* CsCdInP₂ [#12], (100)-oriented surface, 13.7 Å slab: rev-vdW-DF2 EA 3.13 eV
* CsLiMgS₂ [#119], (100)-oriented surface, 8.3 Å slab: SCAN+rVV10 EA 1.77 eV
* SrTaF₇ [#11], (010)-oriented surface, 7.2 Å slab: HSE12s EA 3.02 eV
* ScTaN₂ [#194], (112̄0)-oriented surface, 6.1 Å slab: r2SCAN meta-GGA EA 3.47 eV
* Cs₂MgI₄ [#139], (100)-oriented surface, 8.7 Å slab: GGA-PBEsol EA 2.57 eV
* Cd₃Zn₂S₂Te₃ [#44], (100)-oriented surface, 6.4 Å slab: HSE06 hybrid DFT EA 3.68 eV
* CdHgS2 [Pmc21], (010) surface, 7.2 Å film: r2SCAN meta-GGA EA 4.70 eV
* NpCl₄ [#141], (110)-oriented surface, 17.4 Å slab: r2SCAN meta-GGA (remark: doubtful: the cell isn't fully relaxed) EA 7.11 eV
* Mg₂CdZnO₄ [#121], (100)-oriented surface, 4.7 Å slab: DFT-LDA EA 6.05 eV
* TlCdSb, (010) film, about 10 Å thick, with In for the outermost Tl: HSE06 hybrid DFT EA 3.82 eV
* Ag₂SiTe₃ [#9], (010)-oriented surface, 6.6 Å slab: r2SCAN meta-GGA EA 5.11 eV
* KCuTe [#187], (112̄0)-oriented surface, 11.0 Å slab: r2SCAN meta-GGA EA 2.39 eV
* Sc₃BiS₆ [#11], (010)-oriented surface, 7.5 Å slab: DFT-LDA EA 4.38 eV
* LaOAt, 2D sheet: GGA-PBEsol EA 2.93 eV
* MgPb₂Sn₂S₅ [#160], (112̄0)-oriented surface, 4.0 Å slab: r2SCAN+SOC EA 3.22 eV
* CdGaSbSe [#160], (112̄0)-oriented surface, 10.8 Å slab: GGA-PBEsol EA 3.99 eV